r2SCAN gives AgPd(SO4)2 (C2/m, monoclinic) a B/G ratio of 2.29, a v_l of 4.41 km s⁻¹, a shear wave velocity of 2.32 km s⁻¹, an average sound speed v_avg of 2.59 km s⁻¹, a Debye temperature T_D of 329 K and a minimum lattice thermal conductivity κ_min of 0.92 W/m·K. r2SCAN predicts that NiPdB (Fdd2) has an unscreened Drude plasma energy of 3.62 eV, a minimum unscreened plasma energy over polarizations of 3.26 eV, a first (lowest) plasmon energy of 9.74 eV, a plasmonic figure of merit −ε′/ε″ at 633 nm of 0.12, an α_s (opaque sample) of 42 % and a T_lum (film thickness 10 nm) of 28 %. r2SCAN predicts that the barium cadmium plutonium oxide Ba2CdPuO6 (P2_1/c, monoclinic) has a theoretical direct band gap of 0.93 eV and a theoretical band gap in the presence of spin-orbit coupling of 1.25 eV. r²SCAN+U gives Fe2O2(TeO3) (P2_1/c, monoclinic) a shear modulus of 57.9 GPa, a Young's modulus (Y) of 146 GPa, a negative ratio of transverse to axial strain of 0.26, a mass density of 5.25 g/cm^3, a modulus of hydrostatic compression of 102 GPa and a universal elastic anisotropy index of 0.26.